## arsenic triselenide [R-3m], +2.4% isotropic strain within the (0001) plane
r2SCAN+D3(BJ) results
E_strain: 9.974 meV per atom
avg. in-plane stress (+ = tension): 2.840 GPa

## ordered Al0.4In0.2Ga0.4As [Cm], +1.2% isotropic strain within the (010) plane
DFT-PBEsol results
E_strain: 2.960 meV per atom
avg. in-plane stress (+ = tension): 1.646 GPa

## CaGaH5 (calcium gallium hydride) [P21], +3% isotropic strain within the (001) plane
DFT (LDA) results
E_strain: 4.506 meV per atom
avg. in-plane stress (+ = tension): 2.668 GPa

## As4BeGe2Zn [I-4], -1% [110] uniaxial strain
DFT-PBEsol results
E_strain: 0.799 meV per atom
axial stress under uniaxial loading (tensile positive): -1.231 GPa

## AlAsSeSi [P3m1], +1% [11-20] uniaxial strain
optB88-vdW results
E_strain: 0.756 meV per atom
axial stress under uniaxial loading (tensile positive): 0.977 GPa

## Pb3SeTe2 [Immm], (001) in-plane biaxial strain of +2%, no out-of-plane cell relaxation
BEEF-vdW results
E_strain: 7.349 meV per atom
avg. in-plane stress (+ = tension): 1.635 GPa

## NaIrTe2 (sodium iridium telluride) [P63/mmc], -0.75% isotropic strain within the (0001) plane
PET-OMat-S (machine-learned potential) results
E_strain: 0.984 meV per atom
avg. in-plane stress (+ = tension): -0.781 GPa

## TlScF6 (thallium scandium fluoride) [R-3], +2.4% [0001] uniaxial strain
WC results
E_strain: 1.295 meV per atom
axial stress under uniaxial loading (tensile positive): 0.807 GPa